DFT results

| formula | symmetry | theory | result |
|---|---|---|---|
| HfPtAl2 | Cmcm | r²SCAN | V/N 17 A^3/atom |
| Y6InGe2Se3 | C2/m | r2SCAN+rVV10 | density of states at the Fermi level 0.34 per eV per atom |
| BiUVO6 | P-31c, no. 163 | r2SCAN+U | bismuth 6s occupation number per atom 1.9; occupied Bi 6s band center relative to the valence band maximum -9.17 eV; bismuth 6p occupation number per atom 1.2; occupied Bi 6p band center relative to the valence band maximum -5.12 eV; uranium 6d occupation number per atom 1.7; occupied U 6d band center relative to the valence band maximum -4.96 eV |
| YSc2HfAs4 | P2/m, no. 10 | r²SCAN | shear modulus 66.9 GPa; Young's modulus 164 GPa; Poisson's ratio 0.22; ρ_calc 6.44 g cm⁻³; bulk modulus 98.1 GPa; universal anisotropy factor A_U 0.46 |
| BaGaNbO5 | C2/c, no. 15 | r²SCAN | pressure derivative of the band gap 21.1 meV/GPa; computed slope of E_g versus the natural logarithm of volume -2.42 eV; computed slope of the minimum direct gap vs. ln(V/V_0) -2.07 eV; bulk modulus 115 GPa |
| Bi2CuIrO8 | Cmmm, no. 65 | r2SCAN+U | V/N 12 A^3/atom |
| full-Heusler Rh2HfIn | - | r²SCAN | m(Rh) 0.22 μ_B |
| Sn4AsTe7 | P-3m1, no. 164 | r2SCAN+rVV10 | V/N 31 A^3/atom |